Simulation summary

When tetragonal Cs₂NbCl₆ (I4/mmm, #139) is calculated with r2SCAN+rVV10, the nearest neighbours (Nb–Cl) is 2.40 Å and the nearest neighbours (Cs–Cl) is 3.60 Å.
We ran r2SCAN on orthorhombic Ba₃Pt₂Sn₃ (Cmcm, #63) and found that its nearest neighbours (Pt–Sn) is 2.73 Å, its nearest neighbours (Ba–Sn) is 3.39 Å and its nearest neighbours (Ba–Pt) is 3.45 Å.
We ran r2SCAN on orthorhombic BaPtAl (Pnma, #62) and found that its states at the Fermi level is 0.61 per eV per atom.
When orthorhombic LiBaTl₄ (Cmcm, #63) is calculated with r2SCAN, the field gradient Vzz (Li) is -0.01 ×10²¹ V/m², the field gradient Vzz (Ba) is -1.35 ×10²¹ V/m², the field gradient's asymmetry (Ba) is 0.44, the quadrupole coupling size (Ba) is 7.69 MHz and the highest NQR line (Ba) is 3.97 MHz.
We ran r2SCAN on monoclinic Ba₂Ca₂Au₃ (C2/m, #12) and found that its formation energy is -0.67 eV/atom.
When tetragonal Sc₂CoCuC (P4/mmm, #123) is calculated with r2SCAN, the net magnetic moment is 0.00 μB/atom.
When monoclinic ZrTiIr₂Bi₂ (Pm, #6) is calculated with r2SCAN shifted to the HSE06 gap, the refractive index at 589 nm (perpendicular to the ab plane) is 5.30, the refractive index at 589 nm (along a) is 5.36 and the refractive index at 589 nm (along b) is 5.37.
We ran r2SCAN+rVV10 on KCu2InCl6 (R-3) and found that its mean Bader charge (K) is 0.86 e, its mean Bader charge (Cu) is 0.66 e, its mean Bader charge (In) is 1.72 e and its mean Bader charge (Cl) is -0.65 e.
When orthorhombic Y₃MnS₆ (Cmc2₁, #36) is calculated with r2SCAN, the field gradient Vzz (Mn) is -7.14 ×10²¹ V/m², the field gradient's asymmetry (Mn) is 0.75, the quadrupole coupling size (Mn) is 57.0 MHz and the highest NQR line (Mn) is 15.7 MHz.
We ran r2SCAN on tetragonal Y₅SiSe₄ (I4/m, #87) and found that its states at the Fermi level per eV per atom of its element (Y 4d) is 0.66, its states at the Fermi level per eV per atom of its element (Si 3p) is 0.11 and its states at the Fermi level per eV per atom of its element (Se 4p) is 0.069.
When monoclinic Li₃PaPu₂Te₆ (C2/m, #12) is calculated with r2SCAN+rVV10, the resistivity times mean free path along worst axis is 227 ×10⁻¹⁶ Ω m² and the spin polarisation of current is 100 %.
When trigonal Hf₃V₈W (P3m1, #156) is calculated with r2SCAN, the states at the Fermi level per eV per atom of its element (Hf 5d) is 1.22, the states at the Fermi level per eV per atom of its element (V 3d) is 1.35 and the states at the Fermi level per eV per atom of its element (W 5d) is 0.72.
When tetragonal YbSi₂ (I4₁/amd, #141) is calculated with r2SCAN (remark: metallic, and in good metals electrons carry most of the heat), the bulk over shear modulus is 1.69, the longitudinal sound speed is 4.33 km/s, the transverse sound speed is 2.49 km/s, the mean sound speed is 2.77 km/s, the Debye temperature is 310 K and the minimum lattice thermal conductivity is 0.73 W/(m K).
When rhombohedral Li₄Hf₃S₈ (R3̄m, #166) is calculated with r2SCAN, the r2SCAN gap without the coupling is 1.63 eV.
When cubic Cs₂CaMnCl₆ (Fm3̄m, #225) is calculated with r2SCAN+U+rVV10, the net magnetic moment is 0.00 μB/atom.
We ran r2SCAN+rVV10 on Tl2CN2 (P-1) and found that its formation energy is 0.06 eV/atom.
When rhombohedral Mo₂Mn₃Si (R3̄m, #166) is calculated with r2SCAN, the bulk modulus is 171 GPa.
When tetragonal Li₂O (P4₂/mnm, #136) is calculated with r2SCAN shifted to the HSE06 gap, the onset of direct absorption at 1 per μm is 5.40 eV, the computed onset above band gap is 0.19 eV, the onset of direct absorption at 10 per μm is 5.96 eV, the direct absorption at 589 nm is 0.00 per μm and the efficiency of an ideal solar cell 0.5 μm thick by direct absorption is 0.0 %.
When rhombohedral ScHf₃Te₈ (R3̄m, #166) is calculated with r2SCAN+rVV10, the volume is 31.4 Å³/atom.
We ran r2SCAN+U shifted to the HSE06 gap on trigonal MnAs₂O₆ (P3̄1m, #162) and found that its refractive index at long wavelengths is 1.90, its electronic permittivity is 3.62, its refractive index at 589 nm is 1.93, its birefringence at long wavelengths is 0.062, its birefringence at 589 nm is 0.064 and its Abbe number is 44.
We ran r2SCAN+rVV10 on monoclinic Tl₃CuTe₂Se₆ (C2/m, #12) and found that its electrons per atom (filled shells, Tl 6s) is 1.8, its band centre from the Fermi level (filled shells, Tl 6s) is -5.29 eV, its electrons per atom (filled shells, Tl 6p) is 1.1, its electrons per atom (filled shells, Cu 3d) is 9.7, its band centre from the Fermi level (filled shells, Cu 3d) is -1.78 eV and its electrons per atom (filled shells, Te 5s) is 2.0.
When CuNiIrS4 (Imma) is calculated with HSE06, the computed band gap with spin-orbit coupling is 0.00 eV.
When MnCu4Al (Cmmm) is calculated with r2SCAN, the volume is 12.4 Å³/atom.
We ran r2SCAN+rVV10 on orthorhombic PdSiTe₄ (Cmc2₁, #36) and found that its interband ε2 (0.5 eV) is 23, its interband ε2 (0.75 eV) is 31, its interband ε2 (1 eV) is 30, its interband ε2 (1.25 eV) is 31, its interband ε2 (1.5 eV) is 26 and its interband ε2 (2 eV) is 28.